Formula & Space group & Functional & Net moment [μB per atom] \\
\hline
Ge3 V5 & No. 140 & rev-vdW-DF2 & 0.0 \\
F5 Mo1 & No. 12 & LAK & 0.0 \\